* cesium ytterbium chloride Cs2YbCl4 (#139): HSE06 (remark: doubtful) calculated minimum direct band gap 2.771 eV
* intermetallic La2EuCaMg2 (#139): PBEsol elastic stiffness constant C13 22.41 GPa, elastic stiffness constant C33 29.87 GPa, elastic stiffness constant C44 27.25 GPa, largest single-site spin moment (m_max) 6.957 Bohr magnetons, ν_VRH 0.252, longitudinal wave speed c_L in a polycrystal 3.284 km s⁻¹